When AlN, layered hexagonal, buckling suppressed by constraint, cation-site dopants In (8.33%) and Y (8.33%) (σ = 0, single SQS configuration, Al$_{40}$In$_{4}$Y$_{4}$N$_{48}$) is calculated with r²SCAN+rVV10 (remark: not checked against measurements), the energy relative to the wurtzite phase is 263.4 meV per formula unit.
When zinc blende Al0.67Sc0.33N with Zn on 2.08% of the cation sites and Ti on 2.08% of the cation sites (stress-free, one quasi-random Al30Sc16TiZnN48 cell) is calculated with HSE06 on r²SCAN+rVV10 geometries (remark: not checked against measurements), the energy relative to the wurtzite phase is 111.9 meV per formula unit.
When Zn+W co-substituted GaN in the zinc blende structure (cation site fractions: Zn 37.5%, W 12.5%) (σ = 0, single SQS configuration, Ga$_{24}$Zn$_{18}$W$_{6}$N$_{48}$) is calculated with HSE06 on r²SCAN+rVV10 geometries (remark: not checked against measurements; a structure has almost no gap, so the k-mesh may be too coarse), the energy relative to the wurtzite phase is -54.1 meV per formula unit.
We ran r²SCAN+rVV10 on Ca-doped layered hexagonal ZnS (8.33% of cation sites, layers held flat) (σ = 0, single SQS configuration, Zn$_{44}$Ca$_{4}$S$_{48}$) (remark: not checked against measurements) and found that its energy relative to the wurtzite phase is 288.7 meV per formula unit.
When Zn+Si co-substituted Al$_{0.75}$Sc$_{0.25}$N in the zinc blende structure (cation site fractions: Zn 4.17%, Si 4.17%) (σ = 0, single SQS configuration, Al$_{32}$Sc$_{12}$Si$_{2}$Zn$_{2}$N$_{48}$) is calculated with HSE06 on r²SCAN+rVV10 geometries (remark: not checked against measurements), the energy relative to the wurtzite phase is 108.1 meV per formula unit.
We ran DFT-LDA on layered hexagonal (held flat) AlN with B on 4.17% of the cation sites and La on 4.17% of the cation sites (stress-free, one quasi-random Al44B2La2N48 cell) (remark: not checked against measurements) and found that its energy relative to the wurtzite phase is 267.0 meV per formula unit.
When Ca+Ge co-substituted GaN in the zinc blende structure (cation site fractions: Ca 25%, Ge 25%) (σ = 0, single SQS configuration, Ga$_{24}$Ca$_{12}$Ge$_{12}$N$_{48}$) is calculated with HSE06 on r²SCAN+rVV10 geometries (remark: not checked against measurements), the energy relative to the wurtzite phase is 75.0 meV per formula unit.
When rs-GaN with 12.5 cation% Li and 12.5 cation% P (σ = 0, single SQS configuration, Ga$_{36}$Li$_{6}$P$_{6}$N$_{48}$) is calculated with r²SCAN+rVV10 (remark: this method missed its lab check), the energy relative to the wurtzite phase is 599.0 meV per formula unit.
We ran GGA-PBEsol on B3 (zinc blende) Zn$_{0.67}$Mg$_{0.33}$O with 2.08% of the anion sites substituted by Se (σ = 0, single SQS configuration, Zn$_{32}$Mg$_{16}$O$_{47}$Se) (remark: not checked against measurements) and found that its energy relative to the wurtzite phase is 22.7 meV per formula unit.
When Zn+Sn co-substituted GaN in the zinc blende structure (cation site fractions: Zn 25%, Sn 25%) (σ = 0, single SQS configuration, Ga$_{24}$Zn$_{12}$Sn$_{12}$N$_{48}$) is calculated with r²SCAN+rVV10 (remark: not checked against measurements), the energy relative to the wurtzite phase is 1.5 meV per formula unit.
When Y-doped AlN in the planar-constrained layered hexagonal phase (25% overall cation substitution, dopants only in every other (0001) plane) (relaxed lattice, Al$_{36}$Y$_{12}$N$_{48}$ simulation cell) is calculated with HSE06 on r²SCAN+rVV10 geometries (remark: not checked against measurements), the energy relative to the wurtzite phase is 190.3 meV per formula unit.
When a zb-AlN supercell whose cation sublattice is 2.08% titanium and whose anion sublattice is 2.08% carbon (σ = 0, single SQS configuration, Al$_{47}$TiCN$_{47}$) is calculated with HSE06 on r²SCAN+rVV10 geometries (remark: not checked against measurements), the energy relative to the wurtzite phase is 54.0 meV per formula unit.
We ran r2SCAN meta-GGA on rs-AlN with 16.7 cation% Be and 16.7 cation% Si (σ = 0, single SQS configuration, Al$_{32}$Be$_{8}$Si$_{8}$N$_{48}$) (remark: the same calculation in r2SCAN+rVV10 missed its lab check) and found that its energy relative to the wurtzite phase is 502.2 meV per formula unit.
When rs-AlN with 8.33 cation% Zn and 8.33 cation% Sn (σ = 0, single SQS configuration, Al$_{40}$Zn$_{4}$Sn$_{4}$N$_{48}$) is calculated with r²SCAN+rVV10 (remark: this method missed its lab check), the energy relative to the wurtzite phase is 381.9 meV per formula unit.
When yttrium-doped, cation-deficient ZnO, hexagonal BN-like polymorph with planarity enforced, 8.33% dopant and 4.17% compensating vacancies on cation sites (σ = 0, single SQS configuration, Zn$_{42}$Y$_{4}$O$_{48}$) is calculated with r2SCAN meta-GGA (remark: not checked against measurements), the energy relative to the wurtzite phase is 117.2 meV per formula unit.
We ran r2SCAN meta-GGA on layered h-AlN (constrained flat) doped with 8.33 cat.% Si and with C on 8.33% of the anion sites (σ = 0, single SQS configuration, Al$_{44}$Si$_{4}$C$_{4}$N$_{44}$) (remark: not checked against measurements) and found that its energy relative to the wurtzite phase is 281.9 meV per formula unit.
When rock salt AlN with Sr on 8.33% of the cation sites and Zr on 8.33% of the cation sites (stress-free, one quasi-random Al40Sr4Zr4N48 cell) is calculated with DFT-LDA (remark: the same calculation in r2SCAN+rVV10 missed its lab check), the energy relative to the wurtzite phase is 281.0 meV per formula unit.
When AlN, layered hexagonal, buckling suppressed by constraint, cation-site dopants Sr (12.5%) and Ge (12.5%) (σ = 0, single SQS configuration, Al$_{36}$Sr$_{6}$Ge$_{6}$N$_{48}$) is calculated with GGA-PBEsol (remark: not checked against measurements), the energy relative to the wurtzite phase is 290.6 meV per formula unit.
We ran DFT-LDA on sphalerite-type AlN with Nd occupying 4.17% of the cation sublattice (σ = 0, single SQS configuration, Al$_{46}$Nd$_{2}$N$_{48}$) (remark: not checked against measurements) and found that its energy relative to the wurtzite phase is 50.6 meV per formula unit.
When rocksalt AlN co-doped with 2.08% Hf on the cation sublattice and 2.08% C on the anion sublattice (σ = 0, single SQS configuration, Al$_{47}$HfCN$_{47}$) is calculated with r2SCAN meta-GGA (remark: the same calculation in r2SCAN+rVV10 missed its lab check), the energy relative to the wurtzite phase is 345.1 meV per formula unit.
When Ca+Hf co-substituted Al$_{0.67}$Sc$_{0.33}$N in the zinc blende structure (cation site fractions: Ca 8.33%, Hf 8.33%) (σ = 0, single SQS configuration, Al$_{24}$Sc$_{16}$Hf$_{4}$Ca$_{4}$N$_{48}$) is calculated with GGA-PBEsol (remark: not checked against measurements), the energy relative to the wurtzite phase is 133.9 meV per formula unit.
We ran r2SCAN meta-GGA on GaN, layered hexagonal, buckling suppressed by constraint, cation-site dopants Mg (25%) and W (8.33%) (σ = 0, single SQS configuration, Ga$_{32}$Mg$_{12}$W$_{4}$N$_{48}$) (remark: not checked against measurements) and found that its energy relative to the wurtzite phase is 268.5 meV per formula unit.
When Dy-doped rocksalt AlN with 25% of the cation sites substituted (σ = 0, single SQS configuration, Al$_{36}$Dy$_{12}$N$_{48}$) is calculated with HSE06 on r²SCAN+rVV10 geometries (remark: the same calculation in r2SCAN+rVV10 missed its lab check), the energy relative to the wurtzite phase is 375.9 meV per formula unit.
When Zn+Hf co-substituted Al$_{0.75}$Sc$_{0.25}$N in the zinc blende structure (cation site fractions: Zn 2.08%, Hf 2.08%) (σ = 0, single SQS configuration, Al$_{34}$Sc$_{12}$HfZnN$_{48}$) is calculated with r2SCAN meta-GGA (remark: not checked against measurements), the energy relative to the wurtzite phase is 105.1 meV per formula unit.